Task: estimate the SevenNet-l3i5 (machine-learned potential) result for monoclinic Zn2Sr2As3 (space group No. 12).
Answer: formation energy -0.81 eV per atom

Q: What does DFT-LDA give for hexagonal Co7Cr (space group No. 187) (remark: doubtful)?
A: The formation energy is -0.01 eV per atom.

Task: estimate the r²SCAN result for tetragonal YLaLi2S4 (space group No. 119).
Answer: formation energy -2.11 eV per atom

Q: What does GGA-PBEsol give for rhombohedral AlGa6P6Sb (space group No. 160)?
A: The formation energy is -0.35 eV per atom.

Q: What does GGA-PBEsol give for orthorhombic SnBa (space group No. 63)?
A: The formation energy is -0.76 eV per atom.

Q: What does r²SCAN give for rhombohedral YMg2AsO6 (space group No. 146) (R3-ordered, unlike-pair fraction 23%)?
A: The formation energy is -2.68 eV per atom.

Q: What does MS1 give for monoclinic ZrSi6C3Ge4 (space group No. 8) (remark: doubtful: it includes the strain energy of another functional's geometry)?
A: The formation energy is 0.10 eV per atom.

Task: estimate the HSE result for tetragonal ScPTe (space group No. 129).
Answer: formation energy -1.09 eV per atom

Task: estimate the GGA-PBEsol result for MgPbSnSe3 (space group P3m1).
Answer: formation energy -0.71 eV per atom

Task: estimate the HSE result for monoclinic SnWTe4 (space group No. 8) (remark: doubtful: it includes the strain energy of another functional's geometry).
Answer: formation energy 0.08 eV per atom

Task: estimate the SOGGA11 result for orthorhombic BiVTi2Zr4 (space group No. 38) (remark: doubtful: it includes the strain energy of another functional's geometry).
Answer: formation energy -0.07 eV per atom

Q: What does r²SCAN give for monoclinic ZnSnSSe (space group No. 10)?
A: The formation energy is -0.44 eV per atom.

Q: What does WC give for LaFe2Ge (space group P63/mmc) (remark: doubtful: it includes the strain energy of another functional's geometry)?
A: The formation energy is -0.17 eV per atom.

Task: estimate the GGA-PBEsol result for orthorhombic Ni5PdCo3Fe3 (space group No. 25).
Answer: formation energy -0.04 eV per atom

Task: estimate the r²SCAN result for orthorhombic Al7Cu2Co5 (space group No. 65) (remark: doubtful: it includes the strain energy of another functional's geometry).
Answer: formation energy -0.47 eV per atom

Task: estimate the r²SCAN result for cubic PtNiHf6 (space group No. 200).
Answer: formation energy -0.28 eV per atom

Q: What does GGA-PBEsol give for monoclinic VNbTa2C3 (space group No. 8)?
A: The formation energy is -0.66 eV per atom.

Q: What does PET-MAD-S 1.6 (machine-learned potential) give for rhombohedral Ga2Zn3Se6 (space group No. 146)?
A: The formation energy is -0.79 eV per atom.

Q: What does rMS-RPBEl give for TiW2S2Se4 (space group P3m1) (remark: doubtful: it includes the strain energy of another functional's geometry)?
A: The formation energy is -0.66 eV per atom.

Task: estimate the SevenNet-0 (machine-learned potential) result for argyrodite Li6PO5Cl.
Answer: formation energy -2.21 eV per atom

Q: What does vdW-DF give for tetragonal Ga2ZnMgSc4 (space group No. 123) (remark: doubtful: it includes the strain energy of another functional's geometry)?
A: The formation energy is -0.41 eV per atom.

Q: What does GGA-PBEsol give for hexagonal LiScO2 (space group No. 194)?
A: The formation energy is -2.92 eV per atom.

Q: What does r²SCAN give for orthorhombic Al2Mn3Si (space group No. 65)?
A: The formation energy is -0.31 eV per atom.

Q: What does LAK give for monoclinic Bi2SnAgTe4 (space group No. 10) (remark: doubtful: it includes the strain energy of another functional's geometry)?
A: The formation energy is -0.04 eV per atom.

Q: What does DFT-LDA give for tetragonal Cd5S2SeTe2 (space group No. 107)?
A: The formation energy is -0.39 eV per atom.

Task: estimate the PET-OMat-S (machine-learned potential) result for orthorhombic Al6Co5 (space group No. 71).
Answer: formation energy -0.55 eV per atom

Q: What does GGA-PBEsol give for trigonal NbHf3C2Si2 (space group No. 164) (P-3m1-ordered, unlike-pair fraction 0%)?
A: The formation energy is -0.81 eV per atom.

Q: What does MS-B86bl give for tetragonal AlGa2Co3 (space group No. 139) (I4/mmm-ordered, unlike-pair fraction 67%) (remark: doubtful: it includes the strain energy of another functional's geometry)?
A: The formation energy is -0.43 eV per atom.

Task: estimate the PET-OMat-S (machine-learned potential) result for monoclinic GaAl2In3N5Sb (space group No. 8).
Answer: formation energy -0.25 eV per atom

Task: estimate the GGA-PBEsol result for Sr3Sc2HfO9 (space group P-3m1).
Answer: formation energy -3.07 eV per atom

Task: estimate the GGA-PBEsol result for trigonal IrTaBaO6 (space group No. 149) (remark: doubtful).
Answer: formation energy -2.13 eV per atom

Q: What does MACE-MPA-0 (machine-learned potential) give for Ti2Co3Si (space group P63/mmc)?
A: The formation energy is -0.61 eV per atom.